r2SCAN+rVV10 gives the reaction Si-O + HBr → Si-Br + H-O of one molecule with one Si-O bond in Si$_{40}$O$_{70}$ model of amorphous SiOₓ with x = 1.75 (for one 1.64 Å Si–O bond selected for low product energy, attacked Si coordinated by 4 O, leaving O by 2 Si, Si–O–Si angle 128°) (remark: this method missed its lab check on reaction energies; the glass is a bond-switching model) a free energy of reaction (each gas at 1 bar, 25 °C) of 0.14 eV, a free energy of reaction (each gas at 1 bar, 400 °C) of 0.71 eV and a free energy of reaction (each gas at 1 bar, 900 °C) of 1.43 eV.